First-principles data

Compound; Space group; Method; Result; observed
Al8Ta6O27F; P1; DFT-r2SCAN; "shear modulus 108 GPa; Young's modulus 278 GPa; Poisson ratio 0.28; density 6.81 g/cm³; hydrostatic bulk modulus 212 GPa; universal anisotropy index 0.15"; -
Sc2Co2Si2C; C2/m; DFT-HSE06; calculated band gap 0.00 eV; -
La2MnIr4As3; P-4m2; DFT-r2SCAN; "elastic constant (C11) 245 GPa; elastic constant (C12) 112 GPa; elastic constant (C13) 124 GPa; elastic constant (C33) 246 GPa; elastic constant (C44) 74.3 GPa; elastic constant (C66) 71.4 GPa"; -
Ni3RuIr3; P6_3/m; DFT-r2SCAN; formation energy 0.04 eV per atom; -
α-CsPbI3; -; r2SCAN shifted to the HSE06 gap + spin-orbit coupling; "direct absorption at 589 nm 15 per μm; efficiency of an ideal solar cell 0.5 μm thick by direct absorption 10.8 %"; -
ScMgRh5P2; P4/mmm; DFT-r2SCAN; "colour CIELAB (L*) 83; colour CIELAB (a*) 2; colour CIELAB (b*) 6; colour CIELAB (C*) 7"; -
ST12 Ge; -; DFT-r2SCAN; "bulk over shear modulus 1.15; longitudinal sound speed 4.86 km/s; transverse sound speed 3.08 km/s; mean sound speed 3.39 km/s; Debye temperature 366 K; minimum lattice thermal conductivity 0.81 W/(m K)"; Ge (Fd-3m): longitudinal speed of sound = 5.41 km/s, transverse speed of sound = 3.1 km/s (293 K), Debye temperature = 375 K (0 K, from elastic constants)
FeRhTeO6; P4_2nm; r2SCAN+U; mean electron effective mass 0.94 electron masses; -